Calculated properties

rev-vdW-DF2 predicts that the surface reaction Ru(cyclo[C(CHCH3)CHCHCHCHCH])_ads → Ru_ads + cyclo[C(CHCH3)CHCHCHCHCH]_ads on Ru(0001) (remark: this method missed its lab check) has a barrier height from the adsorbed reactant to the transition state of 0.36 eV.
rev-vdW-DF2 gives the reaction MoO2Cl2* → MoO2Cl* + Cl* on Mo(110) precovered with 23.2 B per nm² (1.12 nm² cell) (remark: this method missed its lab check on clean surfaces' barriers) a barrier height from the adsorbed reactant to the transition state of 0.48 eV, an ETS − E(gas-phase reactant) of -1.35 eV and a coverage-induced shift of the transition-state energy from its clean-surface value, both relative to the gas phase of 3.14 eV.